3R-TaS2 (R3m) by PBE+D3(BJ) => electronic DOS in a window of about ±0.2 eV centered on the Fermi energy 0.729 states/eV per atom, mean Fermi speed 2.784 10⁵ m/s
NbSSe, two-dimensional crystal, +3% biaxial strain in its plane by PW91 => electronic DOS in a window of about ±0.2 eV centered on the Fermi energy 1.045 states/eV per atom, E(ε) − E(0) 22.79 meV atom⁻¹, mean in-plane 2D stress (positive = tensile) 3.390 N/m
CeAl4 (I4/mmm) by DFT (PBEsol) => electronic DOS in a window of about ±0.2 eV centered on the Fermi energy 1.482 states/eV per atom, spin polarization around the Fermi energy 48.54 %, largest on-site spin moment 0.553 μ_B
D022 MoAl3 by DFT (r2SCAN) => electronic DOS in a window of about ±0.2 eV centered on the Fermi energy 0.666 states/eV per atom, mean Fermi speed 3.645 10⁵ m/s
Zr3Mo3GaSn (R3), +2.25% uniaxial strain along [1-100], other dimensions held by DFT-LDA => electronic DOS in a window of about ±0.2 eV centered on the Fermi energy 1.062 states/eV per atom, E(ε) − E(0) 5.319 meV atom⁻¹, uniaxial normal stress (compression negative) 4.745 GPa
LaMnGa2 (P4/mmm), +2.4% biaxial strain in the (001) plane by DFT (r2SCAN) => electronic DOS in a window of about ±0.2 eV centered on the Fermi energy 0.509 states/eV per atom, mean Fermi speed 4.201 10⁵ m/s, spin polarization around the Fermi energy -19.17 %, largest on-site spin moment 3.790 μ_B
γ′-Fe4C (Pm-3m), +0.8% uniaxial strain along [110] by AM05 => electronic DOS in a window of about ±0.2 eV centered on the Fermi energy 1.026 states/eV per atom, spin polarization around the Fermi energy -74.81 %, largest on-site spin moment 3.036 μ_B
NaCl-type AlAs by MS2 => electronic DOS in a window of about ±0.2 eV centered on the Fermi energy 0.369 states/eV per atom, mean Fermi speed 7.374 10⁵ m/s
LaPd2 (P6/mmm), +1% biaxial strain in the (0001) plane by PBEsol+SOC => electronic DOS in a window of about ±0.2 eV centered on the Fermi energy 0.605 states/eV per atom, mean Fermi speed 4.086 10⁵ m/s
AlNb (P4/mmm), on the lattice of AlMn by DFT (PBE) => electronic DOS in a window of about ±0.2 eV centered on the Fermi energy 0.542 states/eV per atom, GH 97.42 GPa, VRH Young's modulus 266.4 GPa, elastic stiffness coefficient c11 472.8 GPa, elastic stiffness coefficient c12 241.3 GPa, elastic stiffness coefficient c13 291.4 GPa
LaNdBi2 (R-3m), +3% biaxial strain in the (0001) plane, other dimensions held by DFT (PBE) (remark: doubtful) => electronic DOS in a window of about ±0.2 eV centered on the Fermi energy 0.780 states/eV per atom, spin polarization around the Fermi energy 59.39 %
Ti2CuZnSi4 (P-4m2), +3.6% biaxial strain in the (110) plane by RPBE => electronic DOS in a window of about ±0.2 eV centered on the Fermi energy 0.203 states/eV per atom
Ti3NiSi4 (Pmm2), at 4 GPa by DFT-LDA => electronic DOS in a window of about ±0.2 eV centered on the Fermi energy 0.567 states/eV per atom
rock-salt LaSb, +2% biaxial strain in the (001) plane, other dimensions held by vdW-DF2 (remark: doubtful) => electronic DOS in a window of about ±0.2 eV centered on the Fermi energy 0.083 states/eV per atom
Cu2ClI (R-3m) by DFT-LDA (remark: doubtful) => electronic DOS in a window of about ±0.2 eV centered on the Fermi energy 0.129 states/eV per atom
PbSiGe2 (P3m1), on the lattice of SnSiGe2 by rev-vdW-DF2 => electronic DOS in a window of about ±0.2 eV centered on the Fermi energy 0.127 states/eV per atom